Relaxed structures from a DFT study of In on Ga's site next to interstitial O in Ga2O3 (C2/m); on the Ga site with 6 O at a mean 2.00 Å

They can include metastable forms, forms that only their symmetry keeps from distorting, and reference structures, such as a clean host or a free molecule. Many lattices were held, and may come from another functional. Learned potentials proposed many of the starting structures, and made any amorphous part.

A supercell with the defect (67 Ga, 1 In and 103 O atoms, charge -1, net moment 1 μB), relaxed in HSE06:
171
Lattice="-3.3507 -4.5598 -11.2842 -1.3888 -12.1593 5.641 -10.8679 6.0797 -5.6454" pbc="T T T"
Ga -13.462 1.553 -15.271
O -13.072 -4.573 -13.491
O -13.111 -1.532 -13.506
O -13.071 1.502 -13.489
Ga -10.207 -3.09 -12.945
Ga -10.279 -0.095 -12.941
O -9.189 -4.586 -12.666
O -9.227 -1.576 -12.649
Ga -13.416 -6.086 -12.328
Ga -13.458 -3.05 -12.344
Ga -13.481 -0.022 -12.339
O -11.511 -6.087 -11.659
O -5.368 -4.539 -11.679
O -11.554 -3.055 -11.662
O -11.604 -0.063 -11.641
O -13.55 -7.602 -10.921
O -7.401 -6.074 -10.932
O -13.589 -4.57 -10.931
O -7.445 -3.051 -10.919
Ga -5.468 -6.018 -10.321
Ga -11.692 -4.554 -10.264
Ga -11.699 1.516 -10.272
Ga -11.622 -10.639 -10.242
Ga -11.636 -7.607 -10.227
Ga -5.532 -3.024 -10.239
Ga -11.731 -1.524 -10.245
O -3.549 -6.018 -10.018
O -9.782 -4.537 -9.956
O -9.725 -7.583 -9.886
O -9.807 -1.517 -9.914
O -9.814 1.517 -9.823
Ga -8.757 -6.04 -9.655
Ga -8.673 -9.1 -9.578
Ga -8.799 -3.026 -9.627
Ga -8.827 -0.004 -9.595
O -5.459 -7.526 -9.211
O -12.021 -12.168 -9.087
O -11.986 -9.143 -9.08
O -12.042 -6.064 -9.112
O -5.846 -4.543 -9.107
O -12.049 -3.04 -9.088
O -5.878 -1.522 -9.076
O -12.059 0.003 -9.091
O -12.041 3.044 -9.114
O -7.231 -8.386 -8.35
O -8.291 -5.872 -7.903
O -8.336 -2.983 -7.857
O -8.379 -12.217 -7.827
O -9.057 -9.397 -7.784
O -8.317 0.016 -7.839
Ga -5.531 -7.653 -7.355
Ga -11.546 3.046 -7.358
Ga -5.438 -13.687 -7.302
Ga -5.491 -10.652 -7.32
Ga -11.49 -9.18 -7.309
Ga -11.648 -6.029 -7.329
Ga -5.448 -4.571 -7.316
Ga -11.581 -3.014 -7.316
Ga -5.43 -1.535 -7.302
Ga -11.571 0.016 -7.329
O -10.552 4.561 -7.063
O -4.467 -12.16 -7.016
O -4.491 -9.147 -7.021
O -10.749 -7.546 -6.973
O -4.509 -6.111 -7.014
O -10.611 -4.536 -7.022
O -4.442 -3.052 -7.024
O -10.584 -1.502 -7.03
O -10.571 1.525 -7.039
O -10.755 -10.788 -6.801
Ga -8.695 -13.731 -6.687
In -8.664 -7.603 -6.744
Ga -8.684 -4.489 -6.677
Ga -2.526 -3.047 -6.7
Ga -8.669 -1.493 -6.687
Ga -8.673 1.529 -6.667
Ga -8.795 -10.776 -6.58
O -6.782 -13.69 -6.005
O -6.833 -10.661 -6.024
O -12.909 -9.135 -6.019
O -12.944 -6.049 -5.997
O -6.769 -4.519 -6
O -6.768 -1.516 -6.006
O -6.775 1.514 -5.993
O -6.694 -7.578 -5.865
O -2.756 -7.631 -5.281
O -2.725 -4.566 -5.297
O -8.838 -3.017 -5.281
O -2.706 -1.519 -5.292
O -8.821 -0.014 -5.282
O -8.835 3.033 -5.267
O -8.856 -12.221 -5.233
O -8.837 -9.22 -5.17
O -8.825 -5.976 -5.23
Ga -6.936 -12.165 -4.594
Ga -6.959 -9.123 -4.552
Ga -13.059 -7.609 -4.632
Ga -6.938 -6.07 -4.561
Ga -6.928 -3.041 -4.606
Ga -6.935 -0.01 -4.599
Ga -6.954 3.029 -4.587
O -5.001 -15.184 -4.281
O -5.025 -12.162 -4.275
O -11.152 -7.601 -4.253
O -11.174 -4.564 -4.262
O -5.021 -3.03 -4.27
O -11.153 -1.541 -4.281
O -5.03 -0.002 -4.271
O -11.114 1.472 -4.341
O -5.048 -9.14 -4.237
O -5.032 -6.065 -4.238
Ga -4.021 -13.667 -3.983
Ga -4.042 -10.642 -3.973
Ga -4.08 -7.605 -3.977
Ga -10.174 -6.074 -3.964
Ga -4.039 -4.553 -3.986
Ga -10.173 -3.055 -3.98
Ga -4.031 -1.516 -3.988
Ga -10.156 -0.031 -3.982
Ga -10.227 3.04 -3.995
Ga -10.193 -9.132 -3.925
O -7.262 -10.667 -3.421
O -7.313 -7.596 -3.394
O -7.265 -4.537 -3.421
O -7.283 -1.528 -3.441
O -7.296 1.499 -3.436
O -3.58 -13.673 -2.208
O -3.585 -10.645 -2.198
O -9.698 -9.116 -2.17
O -3.59 -7.611 -2.207
O -9.702 -6.074 -2.197
O -3.565 -4.564 -2.226
O -9.714 -3.039 -2.208
O -3.579 -1.516 -2.219
O -3.591 1.496 -2.208
Ga -6.794 -4.559 -1.653
Ga -6.825 -1.545 -1.669
Ga -6.828 -10.648 -1.648
Ga -6.822 -7.601 -1.64
O -5.842 -12.168 -1.364
O -5.844 -9.128 -1.361
O -5.818 -6.086 -1.403
O -11.952 -4.558 -1.38
O -5.81 -3.04 -1.366
Ga -3.916 -6.079 -1.055
Ga -3.89 -3.048 -1.066
Ga -3.926 -0.018 -1.054
Ga -3.944 -12.162 -1.038
Ga -3.935 -9.118 -1.039
Ga -10.044 -7.591 -1.027
Ga -10.03 -4.555 -1.041
O -2.043 -9.118 -0.363
O -2.028 -6.095 -0.384
O -8.137 -4.54 -0.368
O -2.013 -3.023 -0.441
O -8.159 -7.603 -0.35
O -4.046 -4.568 0.315
O -4.11 -10.631 0.369
O -4.092 -7.616 0.367
O -10.172 -6.055 0.355
Ga -2.199 -7.618 1.035
Ga -2.167 -4.571 1.013
Ga -2.218 -10.644 1.05
O -6.364 -6.074 1.273
O -6.432 -9.122 1.378
Ga -5.444 -10.635 1.663
Ga -5.441 -7.597 1.668
O -2.548 -12.171 2.194
O -2.552 -9.131 2.211
O -2.522 -6.11 2.171
Ga -2.06 -12.158 3.955
